Simulation summary

* amorphous HfO2 surface with 6.7 F atoms per nm², bis(ethylcyclopentadienyl)ruthenium adsorbed on a full inhibitor layer of aniline (bound by aniline → aniline*; 3.3 per nm²), in-plane cell area 1.19 nm²: HSE06-D3(BJ)//r2SCAN+rVV10 (remark: not checked against measurements; one patch of a glass that a learned potential made; the slab has a lower form) adsorption energy of the intact molecule, negative when bound -0.89 eV
* bare TiN(100), bis(cyclopentadienyl)nickel adsorbed on a full inhibitor layer of butanethiol (bound by BuSH → C4H9S* + ½ H2; 5.6 per nm²), 1.78 nm² cell: optB88-vdW//r2SCAN+rVV10 (remark: not checked against measurements; the reference layer relaxed to a lower form) adsorption energy of the intact molecule, negative when bound -0.54 eV
* a-SiO2 with a Si-CH3 coverage of 4.1 nm⁻², (1-ethyl-1,4-cyclohexadiene)(ethylbenzene)ruthenium adsorbed, in-plane cell area 1.45 nm²: optB88-vdW//r2SCAN+rVV10 (remark: not checked against measurements; one patch of a glass that a learned potential made; the slab may have a lower form) adsorption energy of the intact molecule, negative when bound -1.00 eV
* clean (0001) facet of Ru, (cyclopentadienyl)tris(dimethylamido)hafnium adsorbed on a full inhibitor layer of benzotriazole (bound by benzotriazole → C6H5N3*; 1.9 per nm²), in-plane cell area 1.57 nm²: rev-vdW-DF2//r2SCAN+rVV10 (remark: not checked against measurements) adsorption energy of the intact molecule, negative when bound -0.97 eV
* W(110), with half a layer of O in threefold hollows (2×1), bis(cyclopentadienyl)ruthenium adsorbed, 1.13 nm² cell: rev-vdW-DF2//r2SCAN+rVV10 (remark: not checked against measurements) adsorption energy of the intact molecule, negative when bound -0.62 eV
* clean (111) facet of Cu, HfI4 adsorbed on a full inhibitor layer of butylphosphonic acid (bound by BuPO3H2 → PC4H10O3* + ½ H2; 5.4 per nm²), less one molecule per cell,, in-plane cell area 1.48 nm²: optB88-vdW//r2SCAN+rVV10 (remark: not checked against measurements; the reference layer relaxed to a lower form) adsorption energy of the intact molecule, negative when bound -0.53 eV